First-principles data

HSE06 gives SiO₂/Si(001) interface with S substituted for Si, modeled with a dimer (1.69×10¹⁴ cm⁻²) (remark: another sort of site lies lower; energies inside the oxide are probably several eV too high; a lone dopant may differ; an idealized interface; this method failed its lab check) an energy with respect to the main interfacial site when replacing Si in the silicon interior of 1.13 eV, a solute energy relative to the main interface site (Si site, second atomic layer on the Si side) of 0.00 eV, an interface O-site substitution energy relative to the main interface site of -1.66 eV and a substitutional impurity energy on the silicon site in the bulk region of SiO₂, referenced to the principal interface site of 8.23 eV.

HSE06 predicts that molybdenum substitution for titanium at the TiSi(101)/Si(001) interface (1.69×10¹⁴ cm⁻²) (remark: an idealized interface; the same calculation in r2SCAN failed its lab check) has a dopant energy on the Ti lattice site in the second TiSi atomic layer from the interface, relative to the primary interface site of 0.00 eV and a substitutional impurity energy on the titanium site in the bulk region of TiSi, referenced to the principal interface site of 0.17 eV.

r2SCAN gives platinum substitution for titanium at the Ti₅Si₃(101̄1)/Si(001) interface (1.69×10¹⁴ cm⁻²) (remark: another sort of site lies lower; a nearly equal site gives another shift; the contact is strongly strained; an idealized interface; this method failed its lab check) a substitutional impurity energy on the titanium site in the bulk region of Ti₅Si₃, referenced to the principal interface site of 0.03 eV.

HSE06 predicts that N in place of C at the interface of SiO2 on 4H-SiC(0001) (1.74×10¹⁴ per cm²) (remark: a nearly equal site gives another shift; a lone dopant may differ; an idealized interface; this method failed its lab check) has a relative energy of the dopant on a bulk-like C site in 4H-SiC, referenced to the main interface site of 0.10 eV and a relative energy of a dopant substituting for C in the 2nd atomic layer of 4H-SiC (main interface site = 0) of 0.00 eV.

r2SCAN predicts that Sc_Ni at the NiSi₀.₅Ge₀.₅(010)/Si₀.₅Ge₀.₅(001) interface (1.62×10¹⁴ cm⁻²) (remark: another sort of site lies lower; a lone dopant may differ; an idealized interface; this method failed its lab check) has a substitutional impurity energy on the silicon site in the bulk region of Si₀.₅Ge₀.₅, referenced to the principal interface site of 2.86 eV, an interstitial energy in the Si₀.₅Ge₀.₅ interior with respect to the main interface site of 2.80 eV, a dopant energy on the Ni lattice site in the second NiSi₀.₅Ge₀.₅ atomic layer from the interface, relative to the primary interface site of 0.00 eV, an energy relative to the main interface site (Ge site, third atomic layer of NiSi₀.₅Ge₀.₅) of -0.01 eV, a substitutional impurity energy on the nickel site in the bulk region of NiSi₀.₅Ge₀.₅, referenced to the principal interface site of 1.51 eV and a substitutional impurity energy on the germanium site in the bulk region of NiSi₀.₅Ge₀.₅, referenced to the principal interface site of 0.23 eV.

r2SCAN gives S in place of Si at the interface of CoSi2(001) on Si(001), sevenfold (1.69×10¹⁴ per cm²) (remark: another sort of site lies lower; the contact is strongly strained; a lone dopant may differ; an idealized interface; this method failed its lab check) an energy with respect to the main interfacial site when replacing Si in the silicon interior of 1.12 eV, an energy at the substitutional site in the seventh Si atomic layer relative to the main interface site of 1.02 eV, a solute energy relative to the main interface site (Si site, third atomic layer on the Si side) of 0.30 eV, an energy difference ΔE for Si-site substitution in the first Si atomic layer, measured from the main interface site of 0.00 eV, a ΔE (main interface site → interfacial interstitial site) of -0.29 eV and an impurity energy on the Co sublattice in the first atomic plane of CoSi₂, referenced to the principal interfacial site of -0.04 eV.

r2SCAN predicts that Si₀.₅Ge₀.₅ on (110) Si with S substitution for either Ge or Si at the interface (1.19×10¹⁴ cm⁻²) (remark: the alloy is an ordered stand-in) has an impurity energy on the Ge sublattice in the first atomic plane of Si₀.₅Ge₀.₅, referenced to the principal interfacial site of 0.00 eV, a ΔE (main interface site → interfacial interstitial site) of -0.04 eV, a dopant energy on the Ge lattice site in the second Si₀.₅Ge₀.₅ atomic layer from the interface, relative to the primary interface site of 0.02 eV, a substitutional impurity energy on the germanium site in the bulk region of Si₀.₅Ge₀.₅, referenced to the principal interface site of -0.03 eV, a substitutional impurity energy on the silicon site in the bulk region of Si₀.₅Ge₀.₅, referenced to the principal interface site of 0.10 eV and an interstitial energy in the Si₀.₅Ge₀.₅ interior with respect to the main interface site of -0.04 eV.

r2SCAN gives Mn in place of Al or Ga at the interface of Al0.25Ga0.75N on GaN(0001) (2.85×10¹⁴ per cm²) a substitutional impurity energy on the gallium site in the bulk region of Al₀.₂₅Ga₀.₇₅N, referenced to the principal interface site of 0.02 eV.

r2SCAN predicts that Si₀.₇₅Ge₀.₂₅ on (001) Si with Al substitution for either Ge or Si at the interface (1.69×10¹⁴ cm⁻²) (remark: the alloy is an ordered stand-in) has a dopant energy on the Ge lattice site in the second Si₀.₇₅Ge₀.₂₅ atomic layer from the interface, relative to the primary interface site of 0.05 eV, a dopant energy on the Si lattice site in the second Si₀.₇₅Ge₀.₂₅ atomic layer from the interface, relative to the primary interface site of 0.00 eV and a substitutional impurity energy on the silicon site in the bulk region of Si₀.₇₅Ge₀.₂₅, referenced to the principal interface site of -0.04 eV.

r2SCAN predicts that Sn_Si substitutional impurity at the NiSi(100)∥Si(111) interface (1.3×10¹⁴ cm⁻²) (remark: the contact is strongly strained; an idealized interface; this method failed its lab check) has an energy with respect to the main interfacial site when replacing Si in the silicon interior of 0.17 eV, an E(Si site, 6th atomic layer of Si) − E(main interface site) of 0.10 eV, a solute energy relative to the main interface site (Si site, third atomic layer on the Si side) of 0.02 eV, a solute energy relative to the main interface site (Si site, second atomic layer on the Si side) of 0.00 eV, an energy difference ΔE for Si-site substitution in the first Si atomic layer, measured from the main interface site of 0.06 eV and a substitutional impurity energy on the silicon site in the bulk region of NiSi, referenced to the principal interface site of 0.70 eV.

r2SCAN predicts that N_Ge at the GeO₂/Ge(001) heterointerface (1.55×10¹⁴ cm⁻²) (remark: another sort of site lies lower; energies inside the oxide are probably several eV too high; an idealized interface; this method failed its lab check) has a substitutional impurity energy on the oxygen site in the bulk region of GeO₂, referenced to the principal interface site of 0.31 eV and a substitutional impurity energy on the germanium site in the bulk region of GeO₂, referenced to the principal interface site of 6.93 eV.

r2SCAN predicts that N substituting for Si at the type-B NiSi₂(111)/Si(111) interface (1.95×10¹⁴ cm⁻²) (remark: another sort of site lies lower; an idealized interface; this method failed its lab check) has an energy difference ΔE for Si-site substitution in the first Si atomic layer, measured from the main interface site of 0.19 eV, an interstitial energy in the NiSi₂ interior with respect to the main interface site of 0.04 eV and a substitutional impurity energy on the silicon site in the bulk region of NiSi₂, referenced to the principal interface site of 0.83 eV.

HSE06 predicts that palladium substitution for nickel at the NiSi(010)/Si(001) interface (1.69×10¹⁴ cm⁻²) (remark: an idealized interface; the same calculation in r2SCAN failed its lab check) has a dopant energy on the Ni lattice site in the second NiSi atomic layer from the interface, relative to the primary interface site of 0.00 eV and a substitutional impurity energy on the nickel site in the bulk region of NiSi, referenced to the principal interface site of 0.39 eV.

r2SCAN predicts that the GaAs/Ge(110) heterojunction with Cu incorporated interstitially at the interface (1.46×10¹⁴ cm⁻²) (remark: another sort of site lies lower) has an E(interstitial in Ge interior) − E(main interface site) of 0.02 eV, an energy with respect to the main interfacial site when replacing Ge in the germanium interior of -0.46 eV, an energy difference ΔE for Ge-site substitution in the first Ge atomic layer, measured from the main interface site of -0.58 eV, a ΔE (main interface site → interfacial interstitial site) of 0.00 eV and an interstitial energy in the GaAs interior with respect to the main interface site of 0.22 eV.

r2SCAN predicts that P_Ge at the GeO₂/Ge(001) heterointerface (1.55×10¹⁴ cm⁻²) (remark: a nearly equal site gives another shift; energies inside the insulator are largely the cost of charging the slab; an idealized interface; this method failed its lab check) has an energy with respect to the main interfacial site when replacing Ge in the germanium interior of 1.53 eV, an E(Ge site, 6th atomic layer of Ge) − E(main interface site) of 1.54 eV, a solute energy relative to the main interface site (Ge site, third atomic layer on the Ge side) of 1.56 eV, an energy difference ΔE for Ge-site substitution in the first Ge atomic layer, measured from the main interface site of 1.15 eV, an interface Ge-site substitution energy relative to the main interface site of 0.00 eV and a substitutional impurity energy on the germanium site in the bulk region of GeO₂, referenced to the principal interface site of 0.54 eV.

r2SCAN predicts that As_Si at the 7-fold CoSi₂/Si(001) interface (1.69×10¹⁴ cm⁻²) (remark: the contact is strongly strained; an idealized interface; this method failed its lab check) has an energy with respect to the main interfacial site when replacing Si in the silicon interior of 0.53 eV, an energy at the substitutional site in the seventh Si atomic layer relative to the main interface site of 0.39 eV, a solute energy relative to the main interface site (Si site, third atomic layer on the Si side) of 0.00 eV, a solute energy relative to the main interface site (Si site, second atomic layer on the Si side) of 0.19 eV, an energy difference ΔE for Si-site substitution in the first Si atomic layer, measured from the main interface site of 0.20 eV and a substitutional impurity energy on the silicon site in the bulk region of CoSi₂, referenced to the principal interface site of 0.76 eV.

r2SCAN predicts that Si₀.₇₅Ge₀.₂₅ on (001) Si with Se substitution for either Ge or Si at the interface (1.69×10¹⁴ cm⁻²) (remark: the alloy is an ordered stand-in) has a dopant energy on the Ge lattice site in the second Si₀.₇₅Ge₀.₂₅ atomic layer from the interface, relative to the primary interface site of 0.00 eV, a substitutional impurity energy on the silicon site in the bulk region of Si₀.₇₅Ge₀.₂₅, referenced to the principal interface site of 0.09 eV and a substitutional impurity energy on the germanium site in the bulk region of Si₀.₇₅Ge₀.₂₅, referenced to the principal interface site of -0.01 eV.

r2SCAN predicts that NiSi(001)/Si(001), O interstitial at the interface (1.12×10¹⁴ cm⁻²) (remark: another sort of site lies lower; the contact is strongly strained; an idealized interface; this method failed its lab check) has an E(interstitial in Si interior) − E(main interface site) of 0.98 eV, a ΔE (main interface site → interfacial interstitial site) of 0.00 eV, an interstitial energy in the NiSi interior with respect to the main interface site of 3.15 eV and a substitutional impurity energy on the nickel site in the bulk region of NiSi, referenced to the principal interface site of 2.64 eV.

HSE06 gives Sc substituting for Pt at the PtSi(001)/Si(001) interface (0.84×10¹⁴ cm⁻²) (remark: another sort of site lies lower; an idealized interface; the same calculation in r2SCAN failed its lab check) a relative energy for Pt-site substitution in the fourth PtSi atomic layer (main interface site = 0) of 0.00 eV and a substitutional impurity energy on the platinum site in the bulk region of PtSi, referenced to the principal interface site of 1.69 eV.

r2SCAN predicts that La in place of W at the interface of WSi2(110) on Si(001) (1.12×10¹⁴ per cm²) (remark: another sort of site lies lower; an idealized interface; this method failed its lab check) has an impurity energy on the Si sublattice in the first atomic plane of WSi₂, referenced to the principal interfacial site of -1.00 eV, an energy difference ΔE for Si-site substitution in the first Si atomic layer, measured from the main interface site of -1.10 eV, an interface W-site substitution energy relative to the main interface site of 0.00 eV, a dopant energy on the W lattice site in the second WSi₂ atomic layer from the interface, relative to the primary interface site of 0.47 eV, a substitutional impurity energy on the tungsten site in the bulk region of WSi₂, referenced to the principal interface site of 5.84 eV and a substitutional impurity energy on the silicon site in the bulk region of WSi₂, referenced to the principal interface site of 5.90 eV.

r2SCAN predicts that In_Si substitutional impurity at the Er₃Si₅(0001)∥Si(111) interface (1.3×10¹⁴ cm⁻²) (remark: an idealized interface; this method failed its lab check) has a substitutional impurity energy on the silicon site in the bulk region of Er₃Si₅, referenced to the principal interface site of -0.07 eV.

HSE06 gives Sc in place of Al or Ga at the interface of AlAs on GaAs(001) (1.56×10¹⁴ per cm²) a substitutional impurity energy on the gallium site in the bulk region of GaAs, referenced to the principal interface site of 0.11 eV, a dopant energy on the Ga lattice site in the second GaAs atomic layer from the interface, relative to the primary interface site of 0.05 eV, an impurity energy on the Al sublattice in the first atomic plane of AlAs, referenced to the principal interfacial site of 0.00 eV and a substitutional impurity energy on the aluminum site in the bulk region of AlAs, referenced to the principal interface site of -0.04 eV.

r2SCAN gives Mo substituting for Pt at the PtSi(001)/Si(001) interface (0.84×10¹⁴ cm⁻²) (remark: an idealized interface; this method failed its lab check) an E(interstitial in Si interior) − E(main interface site) of 2.68 eV, an energy relative to the main interface site (Pt site, third atomic layer of PtSi) of 0.21 eV, a relative energy for Pt-site substitution in the fourth PtSi atomic layer (main interface site = 0) of 0.00 eV and a substitutional impurity energy on the platinum site in the bulk region of PtSi, referenced to the principal interface site of -0.26 eV.

r2SCAN gives the copper interstitial at the interface between In₀.₂₅Ga₀.₇₅N and the GaN(0001) substrate (2.85×10¹⁴ cm⁻²) an interstitial energy in the GaN interior with respect to the main interface site of 0.47 eV, a ΔE (main interface site → interfacial interstitial site) of 0.00 eV and an interstitial energy in the In₀.₂₅Ga₀.₇₅N interior with respect to the main interface site of -0.03 eV.

r2SCAN predicts that Al/Ge junction, Al(001) on Ge(001), with substitutional Ga on the Ge site at the interface (1.55×10¹⁴ cm⁻²) (remark: an idealized interface; this method failed its lab check) has an energy with respect to the main interfacial site when replacing Ge in the germanium interior of 0.52 eV, an E(Ge site, 6th atomic layer of Ge) − E(main interface site) of 0.38 eV, a solute energy relative to the main interface site (Ge site, third atomic layer on the Ge side) of 0.23 eV, a solute energy relative to the main interface site (Ge site, second atomic layer on the Ge side) of 0.00 eV, an energy difference ΔE for Ge-site substitution in the first Ge atomic layer, measured from the main interface site of 0.12 eV and an energy with respect to the main interfacial site when replacing Al in the aluminum interior of 0.57 eV.

r2SCAN predicts that the GaAs/Ge(001) heterojunction with O incorporated interstitially at the interface (1.55×10¹⁴ cm⁻²) (remark: a nearly equal site gives another shift) has an E(interstitial in Ge interior) − E(main interface site) of 0.10 eV, a ΔE (main interface site → interfacial interstitial site) of 0.00 eV and an interstitial energy in the GaAs interior with respect to the main interface site of 0.56 eV.

HSE06 predicts that O as an interstitial at the interface of NiSi2(111) on Si(111), type A (1.95×10¹⁴ per cm²) (remark: an idealized interface; the same calculation in r2SCAN failed its lab check) has an E(interstitial in Si interior) − E(main interface site) of -0.06 eV, a ΔE (main interface site → interfacial interstitial site) of 0.00 eV and an interstitial energy in the NiSi₂ interior with respect to the main interface site of 1.44 eV.

HSE06 predicts that Si₀.₅Ge₀.₅ on (001) Si with Sn substitution for either Ge or Si at the interface (1.69×10¹⁴ cm⁻²) (remark: the alloy is an ordered stand-in) has an energy with respect to the main interfacial site when replacing Si in the silicon interior of 0.04 eV, an energy difference ΔE for Si-site substitution in the first Si atomic layer, measured from the main interface site of 0.00 eV, a dopant energy on the Ge lattice site in the second Si₀.₅Ge₀.₅ atomic layer from the interface, relative to the primary interface site of 0.01 eV and a substitutional impurity energy on the silicon site in the bulk region of Si₀.₅Ge₀.₅, referenced to the principal interface site of 0.01 eV.

r2SCAN predicts that Al in place of Si at the interface of ScSi(010) on Si(001) (1.69×10¹⁴ per cm²) (remark: a nearly equal site gives another shift; a lone dopant may differ; an idealized interface; this method failed its lab check) has a substitutional impurity energy on the silicon site in the bulk region of ScSi, referenced to the principal interface site of 0.95 eV.

r2SCAN predicts that boron occupying germanium or silicon sites at the interface of silicon grown on (001)-oriented Si₀.₇₅Ge₀.₂₅ (1.66×10¹⁴ cm⁻²) (remark: the alloy is an ordered stand-in) has a substitutional impurity energy on the silicon site in the bulk region of Si₀.₇₅Ge₀.₂₅, referenced to the principal interface site of 0.01 eV, a substitutional impurity energy on the germanium site in the bulk region of Si₀.₇₅Ge₀.₂₅, referenced to the principal interface site of 0.01 eV, an energy change on moving the dopant from the main interface site to the Ge site in the sixth atomic layer on the Si₀.₇₅Ge₀.₂₅ side of 0.02 eV, an energy relative to the main interface site (Si site, third atomic layer of Si₀.₇₅Ge₀.₂₅) of 0.00 eV, a dopant energy on the Si lattice site in the second Si₀.₇₅Ge₀.₂₅ atomic layer from the interface, relative to the primary interface site of 0.01 eV and an impurity energy on the Si sublattice in the first atomic plane of Si₀.₇₅Ge₀.₂₅, referenced to the principal interfacial site of 0.06 eV.

r2SCAN predicts that Sb_Si at the C54-TiSi₂(010)/Si(001) interface (1.35×10¹⁴ cm⁻²) (remark: the contact is strongly strained; an idealized interface; this method failed its lab check) has an energy with respect to the main interfacial site when replacing Si in the silicon interior of 0.91 eV, an energy at the substitutional site in the seventh Si atomic layer relative to the main interface site of 0.78 eV, a solute energy relative to the main interface site (Si site, third atomic layer on the Si side) of 0.14 eV, a solute energy relative to the main interface site (Si site, second atomic layer on the Si side) of 0.00 eV, an energy difference ΔE for Si-site substitution in the first Si atomic layer, measured from the main interface site of 0.14 eV and a ΔE(X_Si, layer 2 of C54-TiSi₂), referenced to the main interface site of 0.09 eV.

HSE06 predicts that Sn in place of Si at the interface of C49-TiSi2(010) on Si(001) (1.69×10¹⁴ per cm²) (remark: the contact is strongly strained; an idealized interface; the same calculation in r2SCAN failed its lab check) has an energy with respect to the main interfacial site when replacing Si in the silicon interior of 0.30 eV, a solute energy relative to the main interface site (Si site, third atomic layer on the Si side) of 0.11 eV, an energy difference ΔE for Si-site substitution in the first Si atomic layer, measured from the main interface site of 0.00 eV, a substitutional site energy on the Si site in the first atomic layer of C49-TiSi₂, relative to the main interface site of 0.05 eV and a relative substitution energy, Si site, C49-TiSi₂ bulk, vs. main interface site of 1.54 eV.